Calculated properties

With Boltzmann equation in PET-MAD, on a structure that the potential relaxed and DFT didn't, we obtain for Al2GeSe in I-42d (temperature: 300) an average phonon thermal conductivity at 300 K from Boltzmann transport with an ML potential of 24.21 W/m·K, a highest principal lattice thermal conductivity at 300 K from the Peierls–Boltzmann equation with a machine-learned force field of 24.29 W/m·K, a LTC in the most thermally resistive direction at 300 K from the phonon Boltzmann equation with MLIP force constants of 24.05 W/m·K, a max-to-min anisotropy ratio of the phonon thermal conductivity at 300 K from BTE calculations with a machine-learned force field of 1.01, a Tr(κ_L)/3 of the isotope-pure crystal at 300 K from the phonon Boltzmann equation with an ML interatomic potential of 25.62 W/m·K and a phonon ⟨Γ/ω⟩ at 300 K (MLIP, BTE) of 0.80 %.
Calculations on Pb2Si3O6(TeO3)2 in P213 (temperature: 300) with r2SCAN yield a highest directional κ_L at 300 K (r2SCAN) of 1.64 W/m·K, an isotopically pure average lattice thermal conductivity at 300 K (r2SCAN, BTE) of 1.64 W/m·K, a four-phonon contribution to the total scattering rate of heat-carrying phonons at 300 K (BTE, r2SCAN) of 9.0 %, a thermal-conductivity-weighted median phonon mean free path at 300 K from r2SCAN BTE calculations of 65.4 nm, a r2SCAN-BTE κ_l ∥ a at 300 K of 1.64 W/m·K and a component of the lattice thermal conductivity tensor along b at 300 K (DFT-r2SCAN, BTE) of 1.64 W/m·K.
Calculations on Mo2LiN3 in R-3m, no. 166 with PBEsol yield a density ρ of 7.09 g/cm3 and a D(E_F) of 0.18 per eV per atom.
With HSE06, we obtain for PtSi2O5 in Pnma a theoretical smallest direct gap of 3.97 eV, a density ρ of 4.19 g/cm3 and a formation energy with respect to competing phases of 141 meV/atom.
With r2SCAN, we obtain for TaTi2Hf3N6 in Cm, no. 8 an enthalpy of formation of -1.75 eV atom⁻¹.
With HSE06, we obtain for PdSr2O3 in Immm, no. 71 a theoretical energy gap of 2.05 eV.
With r2SCAN+rVV10, we obtain for BiSr3N in P63/mmc, no. 194 (temperature: 300) a lattice thermal conductivity κ_L in the c direction at 300 K from the phonon BTE with the r2SCAN functional of 1.61 W/m·K.
Calculations on FeTaO4 in I41md with r2SCAN+U yield a B_0 of 222 GPa.
With r2SCAN, we obtain for the (100) In2CuLiTe4 surface in I-4, no. 82 an E_surf of 0.59 J m⁻².
Calculations on strontium disilicide in P42/mmc, no. 131 with r2SCAN yield a B_0 of 55 GPa. In experiments on SrSi2 (SrSi2 type, P4332), the bulk modulus is 50.3 GPa.
With r2SCANh, we obtain for CdInGaGeN4 in Pc a magnetic moment of 0.00 μB/atom.
Calculations on MgAl2TiO6 in R3 (temperature: 300, grain: 20) with Boltzmann equation in PET-MAD, on a structure that the potential relaxed and DFT didn't yield a mean LTC in 20 nm grains at 300 K from Boltzmann transport calculations using a machine-learned force field of 5.29 W/m·K.
With r2SCAN+U, we obtain for V2O5 in P212121 a magnetic moment of 0.00 μB/atom.
With r2SCAN, we obtain for Mo5Sc4C9 in C2/m, no. 12 an atomic volume of 11.0 A^3/atom.
Calculations on the (100) spinel magnesium gallate surface with r2SCAN yield an E_surf of 1.29 J m⁻².
Calculations on the (012) Au5Sc6 surface in Immm, no. 71 with r2SCAN yield a work function Φ of 3.18 eV.